First-principles data

1. Si(111) with a monolayer of Br (one on each outermost Si atom), etch step (*Si)3SiBr + HF(g) → (*Si)3SiF + HBr(g) (HF replacing Br), 1.15 nm² cell: HSE06-D3(BJ)//r2SCAN+rVV10 (remark: its k-points omit Γ, so the gap may be too wide) calculated band gap of the thin slab before the reaction step, including surface states 1.71 eV, E_HOMO (slab, before reaction, vs. vacuum) -6.01 eV, position of the slab's lowest empty level prior to reaction, with the vacuum level set to zero -4.29 eV, calculated energy gap E_g of the thin slab with its surface states at the transition state 1.72 eV, calculated E_LUMO − E_HOMO of the reacted thin slab (surface states counted, any gas product removed) 1.73 eV, highest occupied orbital energy ε_HOMO of the slab relative to E_vac (post-step, any volatile product removed) -6.11 eV
2. SiO₂(101) surface in the α-cristobalite phase with a silanol number of 4.9 OH/nm² (single silanols), etch step (*O)3Ti(OH) + HF(g) + H2O(g) → (*O)3TiF + H2O(g) + H2O(g) (HF replacing OH, with H2O as the proton's relay; Ti in place of the reacting Si atom), 1.63 nm² cell: r2SCAN+rVV10 calculated band gap of the thin slab before the reaction step, including surface states 4.99 eV, calculated E_LUMO − E_HOMO of the reacted thin slab (surface states counted, any gas product removed) 4.96 eV
3. amorphous Si₃N₄ functionalized with NH₂ (4.3/nm²) and NH (4.3/nm²), etch step (*N)3Si(NH2) + HF(g) + NH3(g) → (*N)3SiF + NH3(g) + NH3(g) (HF replacing NH2, with NH3 as the proton's relay), at the Si that starts bonded to N at 1.72, N at 1.75, N at 1.77 and N at 1.77 Å, whose 1.72 Å bond breaks, 1.16 nm² cell: HSE06-D3(BJ)//r2SCAN+rVV10 (remark: its edge-sharing tetrahedra may be unusually reactive; one patch of a glass that a learned potential made; one site of one small amorphous model; the surface is metastable, as it has a lower form) calculated E_LUMO − E_HOMO of the reacted thin slab (surface states counted, any gas product removed) 4.51 eV, highest occupied orbital energy ε_HOMO of the slab relative to E_vac (post-step, any volatile product removed) -5.37 eV, lowest unoccupied energy level of the slab relative to vacuum after the reaction step and removal of any gaseous product -0.86 eV
4. Si0.5Ge0.5(100)-(2×1), with one H on each dimer atom, etch step (*Ge)SiH3 → *GeH + SiH2(g) (SiH2 leaving; once the site has reacted with 2 H2), at the Si that starts bonded to H at 1.48, H at 1.48, H at 1.49 and Ge at 2.39 Å, whose 1.48 Å bond breaks, whose 2.39 Å bond breaks, 1.22 nm² cell: HSE06-D3(BJ)//r2SCAN+rVV10 (remark: its k-points omit Γ, so the gap may be too wide; may include the relief of strain in an etched pit; one random arrangement of the alloy) calculated E_LUMO − E_HOMO of the reacted thin slab (surface states counted, any gas product removed) 2.21 eV, highest occupied orbital energy ε_HOMO of the slab relative to E_vac (post-step, any volatile product removed) -5.30 eV, lowest unoccupied energy level of the slab relative to vacuum after the reaction step and removal of any gaseous product -3.09 eV